{"formula": "HfZr3O8", "sg": "P2", "xc": "DFT (PBEsol)", "enthalpy of formation [eV atom⁻¹]": -3.5}
{"formula": "GeSiO4", "sg": "C2", "xc": "DFT (r2SCAN)", "remark": "doubtful: it includes the strain energy of another functional's geometry", "enthalpy of formation [eV atom⁻¹]": -2.4}
{"formula": "Ga3AlN4", "sg": "Cm", "xc": "DFT (r2SCAN)", "enthalpy of formation [eV atom⁻¹]": -0.9}
{"formula": "PbSi3", "sg": "Fmm2", "xc": "optB88-vdW", "enthalpy of formation [eV atom⁻¹]": 0.4}
{"formula": "MgCo3Zn4O8", "sg": "P3m1", "xc": "PBE+U", "enthalpy of formation [eV atom⁻¹]": -1.7}
{"formula": "NbZr2TiO8", "sg": "C2/m", "xc": "DFT (r2SCAN)", "remark": "doubtful: it includes the strain energy of another functional's geometry", "enthalpy of formation [eV atom⁻¹]": -3.3}
{"formula": "WTi3Si2Ge2", "sg": "Pm", "xc": "DFT (PBEsol)", "enthalpy of formation [eV atom⁻¹]": -0.4}
{"formula": "Ga2Ir", "sg": "P4/mmm", "xc": "DFT (PBEsol)", "enthalpy of formation [eV atom⁻¹]": -0.3}
{"formula": "CdCl2 (cadmium chloride)", "sg": "Pnnm", "xc": "PET-OMat-S (machine-learned potential)", "enthalpy of formation [eV atom⁻¹]": -1.2, "observed": "CdCl2 (R-3m): formation enthalpy -389 kJ/mol, or -1.344 eV/atom (298 K)"}
{"formula": "Nb4S3Se3Te2", "sg": "P3m1", "xc": "rev-vdW-DF2", "enthalpy of formation [eV atom⁻¹]": -0.9}
{"formula": "TaVC2", "sg": "P4/mmm", "xc": "DFT (r2SCAN)", "remark": "doubtful: it includes the strain energy of another functional's geometry", "enthalpy of formation [eV atom⁻¹]": -0.6}
{"formula": "HfSiO4 (hafnium silicate)", "sg": "I4_1md", "xc": "MACE-MPA-0 (machine-learned potential)", "enthalpy of formation [eV atom⁻¹]": -3.1, "observed": "HfSiO4 (hafnon (zircon structure), I41/amd): formation enthalpy -2050.6 kJ/mol (298 K, drop solution calorimetry)"}
{"formula": "Sm4Co4Si5As2", "sg": "I4/mmm", "xc": "DFT (PBE)", "enthalpy of formation [eV atom⁻¹]": -0.6}
{"formula": "Fe2Co3Pt3", "sg": "Fmmm", "xc": "DFT (PBEsol)", "enthalpy of formation [eV atom⁻¹]": -0.1}
{"formula": "SbBiCl4I4", "sg": "Pmmm", "xc": "r²SCAN+rVV10", "remark": "doubtful: it includes the strain energy of another functional's geometry", "enthalpy of formation [eV atom⁻¹]": -0.7}
{"formula": "HfTiN2", "sg": "P4/mmm", "xc": "PET-OMat-S (machine-learned potential)", "enthalpy of formation [eV atom⁻¹]": -1.8}
{"formula": "NbSi5C6", "sg": "P3m1", "xc": "DFT (PBE)", "remark": "doubtful: it includes the strain energy of another functional's geometry", "enthalpy of formation [eV atom⁻¹]": -0.1}
{"formula": "chalcopyrite ZnGeAs2", "sg": "I-42d", "xc": "SevenNet-0 (machine-learned potential)", "enthalpy of formation [eV atom⁻¹]": -0.2, "observed": "formation enthalpy -73.2 kJ/mol"}
{"formula": "ZnGeS3", "sg": "R3m", "xc": "PET-OMat-S (machine-learned potential)", "remark": "doubtful: it includes the strain energy of another functional's geometry", "enthalpy of formation [eV atom⁻¹]": -0.2}
{"formula": "PbGeSSe", "sg": "Pm", "xc": "DFT (LDA)", "remark": "doubtful: it includes the strain energy of another functional's geometry", "enthalpy of formation [eV atom⁻¹]": -0.4}
{"formula": "K2TeBr3I3", "sg": "R3m", "xc": "RPBE", "remark": "doubtful: it includes the strain energy of another functional's geometry", "enthalpy of formation [eV atom⁻¹]": -0.9}
{"formula": "Ti3VSi2Ge2", "sg": "Pmmm", "xc": "DFT (PBEsol)", "enthalpy of formation [eV atom⁻¹]": -0.5}
{"formula": "Pb2HfRuO6", "sg": "I4mm", "xc": "DFT (PBEsol)", "enthalpy of formation [eV atom⁻¹]": -1.9}
{"formula": "YScBN3", "sg": "Imm2", "xc": "DFT (r2SCAN)", "remark": "doubtful: it includes the strain energy of another functional's geometry", "enthalpy of formation [eV atom⁻¹]": -1.0}